When the neutral point defect Al_{Ga} (site 2 of 2) in Al1 Ga3 Ir4 [P4/mmm, no. 123] (32-atom cell, from the pure elements) is calculated with PET-MAD-S 1.6 (machine-learned potential), the defect formation energy is -1.17 eV.
We ran SevenNet-l3i5 (machine-learned potential) on the neutral point defect Ag_{Na} in Ag2 Na1 P1 S4 [I4̄2m, no. 121] (32-atom cell, from the pure elements) and found that its defect formation energy is 2.26 eV.
When a neutral Zn vacancy (site 1 of 3) in MgAu6Zn5 [C2/m] (24-atom cell, from the pure elements) is calculated with DFT-r2SCAN, the defect formation energy is 0.55 eV.
We ran DFT-HSE06 on the neutral point defect V_{Ga} in Al1 Co1 Ga4 [I4/mcm, no. 140] (24-atom cell, from the pure elements) (remark: doubtful: it includes the strain energy of another functional's geometry) and found that its defect formation energy is 0.64 eV.
We ran PET-MAD-S 1.6 (machine-learned potential) on the neutral point defect Y_{Rh} in Rh1 Si2 Y2 [C2/m, no. 12] (30-atom cell, from the pure elements) and found that its defect formation energy is 2.80 eV.
We ran DFT-PBEsol on the neutral point defect Sᵢ in mercury indium sulfide [I4₁/amd, no. 141] (28-atom cell, from the pure elements) and found that its defect formation energy is 1.39 eV.
We ran DFT-r2SCAN on the neutral point defect V_{Tl} (site 1 of 2) in I4 S1 Tl6 [P4/mnc, no. 128] (44-atom cell, from the pure elements) and found that its defect formation energy is 1.89 eV.
When a neutral Zr vacancy (site 1 of 3) in HfZr6N7 [C2/m] (28-atom cell, from the pure elements) is calculated with DFT-r2SCAN, the defect formation energy is 2.65 eV.
We ran revTPSS on the neutral point defect Gaᵢ in silver gallium telluride [P4̄m2, no. 115] (32-atom cell, from the pure elements) (remark: doubtful: it includes the strain energy of another functional's geometry) and found that its defect formation energy is 0.92 eV.
We ran optPBE-vdW on the neutral point defect In_{La} in In1 La1 O1 [P4/nmm, no. 129] (24-atom cell, from the pure elements) (remark: doubtful: it includes the strain energy of another functional's geometry) and found that its defect formation energy is 4.24 eV.
When the neutral point defect V_{Ni} in Ni2 W1 [Immm, no. 71] (27-atom cell, Ni-rich) is calculated with PET-OMat-S (machine-learned potential), the defect formation energy is 2.29 eV.
When the neutral point defect V_{Zn} in Pt6 Sb1 Zn1 [Fm3̄m, no. 225] (32-atom cell, from the pure elements) is calculated with DFT-r2SCAN (remark: doubtful), the defect formation energy is 1.94 eV.
We ran PET-OMat-S (machine-learned potential) on a neutral Si vacancy in Sr3Pd3Si [P-1] (28-atom cell, from the pure elements) and found that its defect formation energy is 1.70 eV.
We ran r²SCAN+SOC on the neutral point defect V_{Sn} in Ir2 Sn1 Ti2 [P4/mbm, no. 127] (30-atom cell, from the pure elements) (remark: doubtful: it includes the strain energy of another functional's geometry) and found that its defect formation energy is 2.19 eV.
We ran PET-OMAD-S (machine-learned potential) on the neutral point defect V_{Mg} in Au2 Ca1 Mg4 [P4₂/mnm, no. 136] (28-atom cell, from the pure elements) and found that its defect formation energy is 1.14 eV.
When a neutral O vacancy (site 2 of 3) in MgZn6O7 [R3] (28-atom cell, from the pure elements) is calculated with DFT-r2SCAN, the defect formation energy is 4.56 eV.
We ran DFT-PBEsol on the neutral point defect V_{Hg} in Be1 Hg3 Te4 [P4̄3m, no. 215] (32-atom cell, from the pure elements) (remark: doubtful) and found that its defect formation energy is 1.18 eV.
When the neutral point defect Ti_{Al} (site 2 of 3) in Al5 Cu1 Ti6 [Cmmm, no. 65] (36-atom cell, from the pure elements) is calculated with DFT-r2SCAN, the defect formation energy is 1.33 eV.
We ran DFT-PBEsol on a neutral Zr vacancy (site 2 of 2) in MgZr3Pd12 [P4/mmm] (32-atom cell, from the pure elements) and found that its defect formation energy is 5.48 eV.
We ran r²SCAN+SOC on a neutral H interstitial in BaRh2B2 [I4/mmm] (25-atom cell, from the pure elements) (remark: doubtful: it includes the strain energy of another functional's geometry) and found that its defect formation energy is -0.54 eV.
We ran DFT-PBEsol on the neutral point defect Pt_{Ga} in Ca1 Ga1 Pt1 [P6̄m2, no. 187] (36-atom cell, from the pure elements) and found that its defect formation energy is 0.29 eV.
We ran DFT-HSE06 on the neutral point defect Cuᵢ in Ge8 S1 Se7 [Cm, no. 8] (32-atom cell, from the pure elements) (remark: doubtful: it includes the strain energy of another functional's geometry) and found that its defect formation energy is 1.33 eV.
We ran DFT-r2SCAN on the neutral point defect V_{Sn} in La5 O12 Sn2 [C2/m, no. 12] (38-atom cell, from the pure elements) (remark: doubtful: it includes the strain energy of another functional's geometry) and found that its defect formation energy is 10.49 eV.
When the neutral point defect V_{Mn} in Al1 Cr1 Mn2 [P4/mmm, no. 123] (32-atom cell, from the pure elements) is calculated with DFT-PBEsol (remark: doubtful), the defect formation energy is 1.61 eV.
We ran DFT (LDA) on the neutral point defect v_{W} in V1 W1 [Pm3̄m, no. 221] (32-atom cell, W-rich) (remark: doubtful: it includes the strain energy of another functional's geometry) and found that its defect formation energy is 4.17 eV.
We ran DFT-PBEsol on the neutral point defect V_{N} (site 3 of 4) in As1 Ga3 N2 [P3m1, no. 156] (36-atom cell, from the pure elements) and found that its defect formation energy is 2.65 eV.
When the neutral point defect V_{Al} (site 4 of 4) in Al4 Cd1 P4 Se1 [R3m, no. 160] (40-atom cell, from the pure elements) is calculated with SOGGA, the defect formation energy is 4.84 eV.
When the neutral point defect V_{La} in Ag3 In2 La1 [P6₃/mmc, no. 194] (36-atom cell, from the pure elements) is calculated with DFT-PBEsol (remark: doubtful), the defect formation energy is 3.07 eV.
When the neutral point defect Rhᵢ in Al4 Ge2 Mg2 Rh1 [C2/m, no. 12] (36-atom cell, from the pure elements) is calculated with DFT-r2SCAN, the defect formation energy is -1.46 eV.
When a neutral Cl-on-S antisite in ZrSHCl [R3m] (28-atom cell, from the pure elements) is calculated with r²SCAN+D3(BJ), the defect formation energy is 0.78 eV.
When the neutral point defect Au_{Bi} in Au1 Bi2 Mg6 [P6̄2m, no. 189] (27-atom cell, from the pure elements) is calculated with PBEsol+SOC, the defect formation energy is -0.35 eV.
When a neutral Na vacancy (site 2 of 3) in Na3HgF6 [R3] (30-atom cell, from the pure elements) is calculated with r²SCAN+D4, the defect formation energy is 6.42 eV.